| Formula | Space group | Theory | Result |
|---|---|---|---|
| LiZrTe2 | P63/mmc | r²SCAN | net magnetization 0.23 μB/atom |
| HgAlF4 | C2/m | HSE06 | average volume per atom 16.3 Å3/atom |